Computed values

compound, functional, remark, calculated insulator gap [eV]
a-TiO1.22N0.52 in contact with Ge, dielectric-dependent PBE0, a learned potential made the glass; this method failed its lab check, 3.086
amorphous Sc0.6Mg0.4O1.11N0.12 on 4H-SiC, dielectric-dependent PBE0, a learned potential made the glass, 4.980
amorphous P0.7Al0.3O1.89N0.21 on GaN, dielectric-dependent PBE0, a learned potential made the glass, 8.773
a-Hf0.6Sc0.4O1.1N0.47 in contact with GaN, dielectric-dependent PBE0, a learned potential made the glass, 4.218